Relaxed structures from a DFT study of Ge on Si's site next to interstitial Li in SiO2 (P3221)

They can include metastable forms, forms that only their symmetry keeps from distorting, and reference structures, such as a clean host or a free molecule. Many lattices were held, and may come from another functional. Learned potentials proposed many of the starting structures, and made any amorphous part.

A supercell with the defect (1 Ge, 1 Li, 96 O and 47 Si atoms, net moment 1 μB), relaxed in HSE06:
145
Lattice="-12.2981 4.2602 0 -2.4596 -12.7805 0 7.3788 4.2602 10.8321" pbc="T T T"
Si -6.065 -10.506 0.012
Si -13.367 -6.231 0.037
Si -3.588 -6.245 0.036
Si -11.013 -2.001 0.019
O -7.057 -6.038 0.625
O -9.549 -1.746 0.636
O -12.021 2.503 0.629
O -4.618 -10.286 0.68
O -11.899 -6.107 0.672
O -2.159 -5.951 0.713
O -4.634 -1.746 0.662
O -7.109 2.495 0.658
O -9.459 -6.931 1.12
O -7.098 -2.512 1.134
O -9.573 1.699 1.108
O -2.127 -10.973 1.161
O -4.603 -6.739 1.189
O -12.012 -2.463 1.195
O -2.183 -2.512 1.155
O -4.633 1.793 1.157
Si -3.588 -10.785 1.809
Si -10.899 -6.687 1.786
Si -6.07 -6.515 1.81
Si -8.549 -2.268 1.789
Si -3.625 -2.247 1.818
Si -11.02 1.948 1.768
Si -6.085 2.021 1.809
Si -1.157 -6.485 1.862
O -11.486 -8.059 2.386
O 0.715 -3.683 2.387
O -9.095 -3.645 2.416
O -6.572 -7.898 2.465
O -1.693 -7.88 2.481
O -4.163 -3.615 2.471
O -6.586 0.635 2.456
O -1.625 0.607 2.455
O -8.444 -1.151 2.948
O -3.529 -9.686 2.996
O -10.771 -5.632 2.982
O -6.027 -5.387 2.962
O 1.382 -1.231 2.966
O -3.531 -1.118 2.965
O -6.011 3.145 2.966
O -1.105 -5.404 3.054
Si -7.526 -8.504 3.617
Si -2.611 -8.533 3.624
Si -10.017 -4.326 3.554
Si -5.086 -4.26 3.625
Si -0.194 -4.201 3.629
Si -7.517 -0.01 3.602
Si -2.6 0.025 3.607
Si -9.957 4.163 3.573
O -11.191 -3.385 4.114
O -8.449 -7.348 4.248
O -1.152 -3.009 4.163
O 1.409 1.065 4.207
O -3.544 1.186 4.205
O -3.525 -7.436 4.35
O -6.024 -3.148 4.305
O -8.474 1.108 4.256
O -4.13 -4.91 4.75
O -1.623 -9.206 4.753
O -9.042 -4.831 4.756
O -6.578 -0.627 4.755
O -1.704 -0.555 4.817
O -9.014 3.614 4.754
O -4.156 3.651 4.795
O 0.71 -4.655 4.868
Ge 1.608 -6.122 5.323
Li 0.044 -8.388 5.411
Si -8.538 -6.218 5.397
Si -6.111 -2.005 5.443
Si -1.183 -1.968 5.397
Si 1.256 2.13 5.385
Si -8.521 2.228 5.414
Si -3.628 2.259 5.407
Si -3.613 -6.257 5.455
O 0.277 -1.752 6.042
O -7.101 -5.994 6.08
O -2.166 -5.991 6.098
O -4.658 -1.767 6.096
O -7.064 2.445 6.056
O -2.177 2.485 6.068
O 2.687 2.516 6.069
O 0.297 -6.857 6.455
O 0.244 1.652 6.522
O -7.122 6.054 6.526
O -4.638 -6.725 6.607
O 2.717 -5.548 6.638
O -7.152 -2.461 6.578
O -2.182 -2.496 6.551
O 2.76 -2.453 6.579
O -4.614 1.723 6.566
Si -6.097 -6.486 7.242
Si -1.089 -6.509 7.191
Si -3.625 -2.267 7.226
Si 1.295 -2.241 7.196
Si -6.063 1.967 7.225
Si -1.181 1.97 7.225
Si 3.749 2.011 7.218
Si -8.5 -2.169 7.42
O -1.634 -7.9 7.83
O 3.236 -7.88 7.874
O -4.124 -3.656 7.871
O 0.823 -3.617 7.86
O -6.567 0.597 7.905
O -1.694 0.619 7.921
O 3.237 0.632 7.852
O -4.148 4.908 7.878
O -1.032 3.118 8.34
O 3.806 3.156 8.346
O -6.039 -5.362 8.399
O -0.989 -5.427 8.374
O -3.549 -1.157 8.396
O 1.352 -1.11 8.353
O -5.997 3.112 8.36
O 4.121 -5.577 8.751
Si 2.298 -8.505 9.022
Si -0.088 -4.259 9.009
Si -5.072 -4.243 9.038
Si 2.309 -0.006 9.017
Si -5.078 4.255 9.022
Si -0.113 4.269 8.993
Si -2.629 -0.024 9.07
Si -7.37 -0.001 9.173
O -1.05 -3.121 9.613
O -1.054 5.407 9.631
O 1.37 -7.373 9.691
O -5.966 -3.067 9.682
O -3.567 1.111 9.718
O 1.395 1.144 9.67
O -6.033 5.377 9.672
O 3.93 -3.142 9.757
O -4.153 -4.894 10.192
O 0.834 -4.853 10.194
O -1.704 -0.662 10.229
O 3.25 -0.644 10.159
O -4.141 3.627 10.172
O 0.798 3.642 10.169
O 5.671 3.616 10.175
O -6.349 -0.494 10.325
Si -1.126 -2.05 10.809
Si 6.198 2.244 10.826
Si 1.302 2.263 10.829
Si -1.168 6.499 10.815
